NaLiCa2Tl2Sn2 in P-4m2 by DFT (r2SCAN) -> NaCaTlSn–LiCaTlSn mixing energy (F-43m endmembers as reference) 0.422 meV atom⁻¹
Na3LiCa4Tl4Sn4 in P-43m, no. 215 by optB88-vdW (remark: doubtful: it includes the strain energy of another functional's geometry) -> NaCaTlSn–LiCaTlSn mixing energy (F-43m endmembers as reference) 0.890 meV atom⁻¹